cesium tin cadmium iodide Cs₂SnCdI₆ (No. 83), +1.5% biaxial strain in the (100) plane by AM05 (remark: doubtful: it includes the strain energy of another functional's geometry) -> energy relative to the unstrained cell 4.270 meV/atom
lanthanum bismuth aluminum oxide LaBiAl₂O₆ (No. 164) by PBE -> energy of formation -2.5 eV per atom
indium copper oxide InCu₃O₂ (No. 3), +3.6% biaxial strain in the (001) plane, other dimensions held by LDA -> energy relative to the unstrained cell 16.08 meV/atom, mean in-plane stress, positive in tension 4.516 GPa
mercury zinc arsenide HgZn₄As₃ (No. 123) by PET-OMAD-S (machine-learned potential) -> volume 20 Å³ per atom
low quartz (SiO₂) by HSE06@PBE -> calculated band gap 7.7 eV [expt.: band gap 9.0 eV (quartz, approximate)]
Ga₃AlP₃As (No. 160), -1.5% biaxial strain in the (11-20) plane by PBEsol -> lattice constant a 3.853 Å, lattice constant c 37.54 Å, density 4.121 g/cm³, mean distance to the nearest neighbour 2.344 Å, shortest distance from As to its first shell of neighbours 2.390 Å, longest distance from As to its first shell of neighbours 2.421 Å
Ag2SeP (R-3m) by PBEsol -> density of states within about 0.2 eV of the Fermi level 0.501 states/eV per atom, mean Fermi velocity 7.239 10⁵ m/s
Hf₃CN₂ (No. 164), +1% uniaxial strain along [0001] by PET-OMat-S (machine-learned potential) -> volume 12 Å³ per atom
ordered AlSe₀.₅S₀.₅ (No. 187), +0.8% biaxial strain in the (0001) plane by HSE06@PBE -> calculated smallest direct gap 3.096 eV
bismuth iron oxide BiFeO₃ (No. 161), +2% biaxial strain in the (10-10) plane by LDA -> net moment 0.5 μB per atom [expt.: BiFeO3 (perovskite): saturation moment per atom 0.01 μB (in a saturating field, 5 K, weak ferromagnetism of canted antiferromagnet, epitaxial film, SQUID magnetometry)]
gallium aluminum arsenide GaAl₂As₃ (No. 119), +1% uniaxial strain along [001] by PBEsol -> mean transverse strain -0.325 %
ScAlSi₂O₇ (No. 5), +1.5% biaxial strain in the (100) plane by rigid-ion Morse (force field) -> volume 11 Å³ per atom
YSc2N3 (P-3m1), -1% uniaxial strain along [0001] by PBEsol -> energy relative to the unstrained cell 1.368 meV/atom, uniaxial stress, positive in tension -3.613 GPa
HfZrO4 (Pc) by LDA -> mean electron mass 1.31 electron masses
Cu3In2GaSe6 (P-4m2), +0.5% biaxial strain in the (001) plane by revPBE+D3(BJ) -> energy relative to the unstrained cell 0.202 meV/atom, mean in-plane stress, positive in tension 0.294 GPa
CsPbSnI5 (Fmmm), +1% uniaxial strain along [010] by revPBE+D3(BJ) -> calculated band gap 1.6 eV
PbSi₇C₈ (No. 156) by PET-OMat-S (machine-learned potential) (remark: without LO-TO splitting) -> top optical phonon 897 cm⁻¹
CuSnO3 (R-3) by PBEsol (remark: not the ground state) -> calculated band gap 0.0 eV
potassium lanthanum titanium oxide KLaTi₂O₆ (No. 38), +1% biaxial strain in the (001) plane by vdW-DF-C09 -> calculated smallest direct gap 2.026 eV
PdPTe (No. 8) by MACE-MPA-0 (machine-learned potential) (remark: doubtful: it relaxed to a cell whose proportions differ from the given one's by over 8%; without LO-TO splitting) -> top optical phonon 196 cm⁻¹
Fe₂MnPd₃Ni₂ intermetallic (No. 47) by LDA (remark: not the ground state) -> density 10.42 g/cm³, mean distance to the nearest neighbour 2.518 Å, lattice constant a 3.583 Å, lattice constant b 3.697 Å, lattice constant c 7.259 Å, mean distance from the Mn site to its 12 nearest neighbours 2.538 Å
hafnium titanium selenide Hf₂TiSe₆ (No. 164), +0.8% biaxial strain in the (11-20) plane by PBE+D3(BJ) -> strain normal to the (11-20) plane -0.219 %
manganese sulfide MnS (No. 216), at 2 GPa by LDA -> net moment 2.1 μB per atom
HfSSe (P3m1), +1.5% biaxial strain in the (0001) plane by PBE+D3(BJ) -> mean electron mass 0.56 electron masses